{"compound": "aminated m-HfO₂(001) with 3.8 bridging NH₂/nm² and 3.8 bridging OH/nm²", "system": "reaction O-H* + MoOCl4 → O-MoOCl3* + HCl, 1.06 nm² cell", "method": "r2SCAN+rVV10", "remark": "this method missed its lab check on barriers; a higher saddle may lie on the way; an unconfirmed saddle; the slab has a lower form", "activation energy from the adsorbed state [eV]": 0.30, "transition-state energy referenced to the reactants at infinite separation [eV]": -1.03}
{"compound": "bare TiN(100)", "system": "H2 adsorbed on a full inhibitor layer of N,N-dimethylaniline (bound by PhNMe2 → C8H10N* + ½ H2; 2.2 per nm²), 1.78 nm² cell", "method": "r2SCAN+rVV10", "shortest H–C distance between the molecule and the surface (H in the molecule, C in the surface) [Å]": 2.93, "adsorbate net charge from Bader analysis [e]": -0.01}